Calculated properties

BiSrO3 (R3), temperature: 900, doping: 19
functional: r²SCAN's bands with HSE06's correction to the gap (with spin-orbit coupling)
calculated band gap with SOC (negative for band overlap): 2.92 eV

ZnS (P6_222), temperature: 600, doping: 20
functional: r²SCAN's bands with HSE06+D3's correction to the gap (with spin-orbit coupling)
calculated band gap with SOC (negative for band overlap): 2.89 eV

SnRb (I4_1/acd), temperature: 600, doping: 19
functional: r²SCAN's bands with HSE06's correction to the gap (with spin-orbit coupling)
calculated band gap with SOC (negative for band overlap): 1.23 eV